DFT results

Mg1 Pd3 Ti2 in P4/mmm; DFT-r2SCAN; Bader volume averaged over Mg sites 5.6 Å3; Bader volume averaged over Ti sites 10.7 Å3; Bader volume averaged over Pd sites 22.1 Å3
Sc2Te3 in R-3; r2SCAN+rVV10; Bader volume averaged over Sc sites 11.7 Å3; Bader volume averaged over Te sites 42.1 Å3
BaPtAl in P4/nmm; r2SCAN+rVV10; Bader volume averaged over Ba sites 32.1 Å3; Bader volume averaged over Pt sites 39.0 Å3; Bader volume averaged over Al sites 7.5 Å3
Ca2 Mn3 O9 Y1 in Pnma; r2SCAN+U; Bader volume averaged over Ca sites 11.0 Å3; Bader volume averaged over Y sites 11.8 Å3; Bader volume averaged over Mn sites 6.8 Å3; Bader volume averaged over O sites 11.7 Å3
Be1 F4 Rb2 in Pnma; DFT-r2SCAN; Bader volume averaged over Rb sites 24.4 Å3; Bader volume averaged over Be sites 1.3 Å3; Bader volume averaged over F sites 16.0 Å3
C$_8$H$_9$NO$_5$S in P-1; r2SCAN+rVV10; Bader volume averaged over C sites 8.4 Å3; Bader volume averaged over H sites 3.9 Å3; Bader volume averaged over O sites 16.9 Å3; Bader volume averaged over N sites 13.7 Å3; Bader volume averaged over S sites 23.2 Å3
K3 O9 Os2 Y1 in P-3m1; DFT-r2SCAN; Bader volume averaged over K sites 16.1 Å3; Bader volume averaged over Y sites 12.0 Å3; Bader volume averaged over Os sites 10.0 Å3; Bader volume averaged over O sites 12.8 Å3
La2 Sn1 Zn2 in Cmmm; DFT-r2SCAN; Bader volume averaged over La sites 24.8 Å3; Bader volume averaged over Zn sites 22.0 Å3; Bader volume averaged over Sn sites 34.9 Å3
Ac2 Bi1 Ni1 O6 in C2/m; r2SCAN+U; Bader volume averaged over Bi sites 14.4 Å3; Bader volume averaged over Ni sites 8.7 Å3; Bader volume averaged over Ac sites 21.4 Å3; Bader volume averaged over O sites 13.2 Å3
Cs2NaUOF5 in I4mm; r2SCAN+U; Bader volume averaged over Cs sites 33.5 Å3; Bader volume averaged over Na sites 8.4 Å3; Bader volume averaged over U sites 17.4 Å3; Bader volume averaged over O sites 17.9 Å3; Bader volume averaged over F sites 16.5 Å3
As1 Li2 Na1 O4 in Pmn2$_1$; DFT-r2SCAN; Bader volume averaged over Na sites 8.5 Å3; Bader volume averaged over Li sites 3.1 Å3; Bader volume averaged over As sites 7.8 Å3; Bader volume averaged over O sites 17.1 Å3
Cu2 F6 Na1 Rb1 in Pmmm; r2SCAN+U; Bader volume averaged over Rb sites 21.4 Å3; Bader volume averaged over Na sites 9.7 Å3; Bader volume averaged over Cu sites 8.5 Å3; Bader volume averaged over F sites 13.7 Å3
I4 In1 Li1 O12 in P-1; r2SCAN+rVV10; Bader volume averaged over Li sites 3.2 Å3; Bader volume averaged over In sites 11.5 Å3; Bader volume averaged over I sites 16.2 Å3; Bader volume averaged over O sites 15.5 Å3
Au1 Ir3 Y4 in P4/mmm; DFT-r2SCAN; Bader volume averaged over Y sites 14.1 Å3; Bader volume averaged over Ir sites 27.6 Å3; Bader volume averaged over Au sites 26.2 Å3
Fe1 Hf2 Ir1 in P4/mmm; DFT-r2SCAN; Bader volume averaged over Hf sites 13.2 Å3; Bader volume averaged over Fe sites 17.0 Å3; Bader volume averaged over Ir sites 22.7 Å3
Cl18 K2 Nb6 Sr1 in R-3; DFT-r2SCAN; Bader volume averaged over K sites 23.2 Å3; Bader volume averaged over Sr sites 19.4 Å3; Bader volume averaged over Nb sites 13.8 Å3; Bader volume averaged over Cl sites 28.7 Å3